Q: What does r2SCAN meta-GGA give for the O_C defect (site 2 of 4) in Hf5Ti2C7 (P-1) (1 in every 14 substituted)?
A: The density of states within about 0.4 eV of the Fermi level is 0.150 states/eV per atom.

Task: estimate the r2SCAN+SOC result for O substituting for F in PtAgF6 (P-31c) (2.78% O).
Answer: density of states within about 0.4 eV of the Fermi level 0.575 states/eV per atom